Formula & Space group & Method & Average QTAIM charge of Mn [e] & Average QTAIM charge of Au [e] & Average QTAIM charge of C [e] & Average QTAIM charge of O [e] & Average QTAIM charge of N [e] & Average QTAIM charge of H [e] \\
\hline
MnAu2(CN)8·8H2O & P-1, No. 2 & r²SCAN+rVV10 & 1.62 & 0.87 & 0.93 & -1.27 & -1.35 & 0.64 \\